DFT results

Task: estimate the HSE06, of the electrons alone, at long wavelengths result for BFHfO3 (space group Pmma).
Answer: birefringence 0.285 and n 1.659

Q: What does r²SCAN, of the electrons alone, at long wavelengths give for BeCCa (space group Pnma)?
A: The birefringence is 0.988 and the n is 3.119.

Task: estimate the r²SCAN, of the electrons alone, at long wavelengths result for KBaP (space group P63/mmc).
Answer: birefringence 0.010 and n 2.608

Task: estimate the r²SCAN, of the electrons alone result for KLi5Se3 (space group Imm2).
Answer: birefringence 0.016 and n 1.984

Q: What does r²SCAN, of the electrons alone give for HgTi(BO3)2 (space group R-3)?
A: The birefringence is 0.159 and the n is 2.206.

Task: estimate the r²SCAN, of the electrons alone, at long wavelengths result for BKSe2 (space group Fddd).
Answer: birefringence 0.292 and n 2.034

Q: What does HSE06, of the electrons alone, at long wavelengths give for Ca2SnO4 (space group Pbam)?
A: The birefringence is 0.055 and the n is 1.865.

Q: What does r²SCAN, of the electrons alone, at long wavelengths give for Bi2Se3 (space group C2/m)?
A: The birefringence is 0.764 and the n is 3.808.

Task: estimate the r²SCAN, of the electrons alone, at long wavelengths result for As2KLiPd (space group Cmcm).
Answer: birefringence 1.365 and n 3.725

Q: What does r²SCAN, of the electrons alone give for palladium selenite (PdSeO3) (space group P2_1/m)?
A: The birefringence is 0.403 and the n is 2.195.

Task: estimate the r²SCAN, of the electrons alone result for BaCu2S2 (space group I4/mmm).
Answer: birefringence 0.113 and n 2.908

Task: estimate the HSE06, of the electrons alone, at long wavelengths result for CaThAs2 (space group R-3m).
Answer: birefringence 0.316 and n 3.390